HSE06 ΔSCF on r²SCAN geometries predicts that an O atom (neighbours In at 2.09 Å (which has 5 O), In at 2.10 Å (5 O), In at 2.14 Å (5 O); 2.63 Å from the defect) at an O vacancy (charge +2; the missing O was bonded to 2 In and 2 Zn; nearest metals Zn at 2.2 Å, In at 2.4 Å, In at 2.4 Å, Ga at 3.0 Å and Zn at 3.5 Å) in amorphous InGaZnO4 (remark: not checked against measurements; a learned potential made the glass; includes a lasting rearrangement of the glass; without the cell's charged background, about 0.2 eV higher per unit of positive charge) has an E_B(O 1s) − ⟨E_B(O 1s, defect-free film)⟩ of -0.02 eV.

r²SCAN ΔSCF on HSE06 geometries gives an O atom (bonded to 2 Si at 1.60 to 1.61 Å with an angle of 151°; 5.5 Å from the defect's centre; 3.6 Å into the amorphous SiO2 from the interface) at interstitial O (charge 0; 6.2 Å into the amorphous SiO2 from the interface) in a stack of o-HfO2(100)/a-SiO2 heterostructure (remark: atoms' shifts narrowly missed their lab check; one small model of the interface; includes this model's interface dipole) a core-level O 1s binding-energy shift (relative to the mean line inside the orthorhombic HfO2 without the defect) of 1.97 eV.

PBEsol ΔSCF on r²SCAN+rVV10 geometries predicts that an O atom (bonded to 2 Si of the surface) of adsorbed atomic O on H-terminated Si0.5Ge0.5(100)-(2×1) (one H per dimer atom) (surface concentration Γ = 0.82 nm⁻²) (remark: not checked against measurements; one random arrangement of the alloy; a bond of the surface opens) has a ΔE_B(O 1s) relative to O bound to 2 H in H2O(g) of -4.01 eV.

r²SCAN ΔSCF predicts that an O atom (neighbours Zn at 1.93 Å (which has 4 O), Zn at 1.96 Å (5 O), In at 2.12 Å (5 O), Zn at 2.32 Å (5 O)) in amorphous In-Ga-Zn oxide (In:Ga:Zn = 4:2:3) (defect-free, quenched sample 4) (remark: not checked against measurements; a learned potential made the glass) has an E_B(O 1s) − ⟨E_B(O 1s, defect-free film)⟩ of -0.66 eV.

LAK ΔSCF on r²SCAN geometries gives an O atom (of a hydroxyl; neighbours Zn at 1.96 Å (which has 4 O), In at 2.22 Å (6 O); H at 0.968 Å; 0.97 Å from the defect) at interstitial H (charge -1; as a hydroxyl; nearest metals Zn at 2.4 Å, Ga at 2.9 Å, In at 2.9 Å, In at 2.9 Å and In at 3.0 Å) in amorphous In-Ga-Zn-O (In:Ga:Zn = 2:1:1) (remark: a learned potential made the glass; it may ionize in a larger cell; metals trap two of the electrons, and in HSE06 such forms are almost never as stable as charge +1; without the cell's charged background, about 0.2 eV higher per unit of positive charge) an E_B(O 1s) − ⟨E_B(O 1s, defect-free film)⟩ of 0.39 eV.

HSE06 ΔSCF on r²SCAN geometries gives Vac_O–Vac_O in α-quartz silicon(IV) oxide (space group P3_221) (charge +2, atom: O with 3 Si at 1.77 to 1.81 Å, 1.8 Å from the defect) (remark: such values missed their lab check; an unsure alignment) a ΔBE(O 1s) vs. defect-free bulk of 3.56 eV.

LAK ΔSCF on r²SCAN geometries predicts that an O atom (neighbours Ga at 1.96 Å (which has 5 O), In at 2.05 Å (5 O), In at 2.09 Å (6 O)) in amorphous In-Ga-Zn-O (In:Ga:Zn = 2:3:1) (pristine structure from quench run 2) (remark: not checked against measurements; a learned potential made the glass) has an E_B(O 1s) − ⟨E_B(O 1s, defect-free film)⟩ of -0.74 eV.

r²SCAN ΔSCF predicts that an O atom (neighbours Ga at 1.82 Å (which has 3 O), Ga at 1.87 Å (4 O), Ga at 1.98 Å (4 O); 2.84 Å from the defect) at an O vacancy holding one H (charge +1; as H on metal; the missing O was bonded to 2 Ga and 1 Zn; nearest metals Ga at 2.0 Å, Ga at 2.0 Å, Zn at 2.9 Å, Ga at 3.2 Å and Ga at 3.3 Å) in amorphous In-Ga-Zn-O (In:Ga:Zn = 1:3:2) (remark: not checked against measurements; a learned potential made the glass; without the cell's charged background, about 0.2 eV higher per unit of positive charge) has an E_B(O 1s) − ⟨E_B(O 1s, defect-free film)⟩ of 0.66 eV.

RPBE ΔSCF on r²SCAN+rVV10 geometries gives an O atom (bonded to C, and to Ta of the surface; accepting an H bond from O) of intact adsorbed acetylacetone (enol) on TaN(100) (cubic, clean, distorted) (surface concentration Γ = 0.65 nm⁻²) (remark: not checked against measurements; the thin slab distorts; the surface is metastable, as it has a lower form; the slab is probably too thin, so it may be 0.4 eV off; at best metastable, as a reacted form is lower) a core-level O 1s binding-energy shift (relative to O bonded to C in gaseous Hacac, after adding the adsorbate-free surface's work function) of -2.22 eV.

HSE06 ΔSCF predicts that an O atom (bonded to 4 In at 2.12 to 2.22 Å; 7.4 Å into the bixbyite In2O3 from the interface) in a stack of amorphous-Al2O3/bixbyite-In2O3(001) stack (remark: atoms' shifts narrowly missed their lab check; one small model of the interface) has a core-level O 1s binding-energy shift (relative to the mean line inside the bixbyite In2O3) of 0.04 eV.

r²SCAN ΔSCF on HSE06+D3(BJ) geometries gives an O atom (bonded to 4 Hf at 2.11 to 2.43 Å; 3.1 Å into the amorphous HfO2 from the interface) in a stack of non-crystalline HfO2 on top of a single WS2 monolayer (remark: atoms' shifts narrowly missed their lab check; one small model of the interface) an O 1s core-electron binding energy shift (ΔCEBE), with the a-HfO2 interior average set to zero of 0.02 eV.

r²SCAN ΔSCF predicts that Si on Ga's site next to interstitial H in beta-Ga2O3 (space group C2/m) (charge 0, on the Ga site with 4 O at 1.84 to 1.87 Å, atom: O with 1 Si at 1.73 Å and 3 Ga at 2.06 to 2.26 Å, 1.7 Å from the defect) (remark: such values missed their lab check) has an O 1s core-level shift relative to the same site in the perfect crystal of 0.04 eV, an O 1s core-level shift with respect to the site-averaged pristine bulk value of 0.14 eV, an initial-state contribution to the O 1s core-level shift relative to the same site in the perfect crystal of -0.06 eV and a final-state term of the O 1s CLS (referenced to the equivalent site in the defect-free bulk) of 0.10 eV.